Within hybrid DFT (HSE06), a Si vacancy with added 3 H near the interface of HfSiO4 on Si(001) (3.1 Å into the Si from interface 1, the upper (001) face of Si against HfSiO4) (remark: one site in one model; includes a wider rearrangement of the stack; the defect moves or rebonds away from this site; not checked against measurements) is found to have an E(products) − E(reactants) for passivation by atom exchange with molecular H$_2$, with ε$_F$ at silicon midgap of -0.66 eV.
V_O with added H near the a-SiO$_2$/a-InGaZnO$_4$ interface (model 2) (3.2 Å into the amorphous InGaZnO4 from interface 1) was studied in DFT (r2SCAN) (remark: one site in one model; the defect moves or rebonds away from this site; an unsure charge correction; a lower structure may be missing; the passivant doesn't stay bonded at the defect; includes a wider rearrangement of the stack; not checked against measurements), where its defect passivation energy, H$_2$ molecule reference, mid-gap Fermi level of amorphous InGaZnO$_4$ (negative = energy released) equals -1.27 eV.
the Ga vacancy-2H complex in the near-interface region of Al$_2$O$_3$ on GaN(0001) (3.4 Å into the GaN from interface 1, the Ga face, (0001), of GaN against Al2O3) was studied in HISS (remark: one site in one model; the defect moves or rebonds away from this site; includes a wider rearrangement of the stack; not checked against measurements), where its passivation energy referenced to molecular H$_2$ (negative = exothermic, E$_F$ at mid-gap of GaN) equals -5.05 eV.
Within hybrid DFT (HSE06), F on N's site with added H near the interface of Si3N4 on the polar faces of GaN (1.2 Å into the GaN from interface 1, the Ga face, (0001), of GaN against Si3N4) (remark: one site in one model; its depth differs with its charge; not checked against measurements) is found to have a passivation energy referenced to molecular H$_2$ (negative = exothermic, E$_F$ at mid-gap of GaN) of -0.11 eV.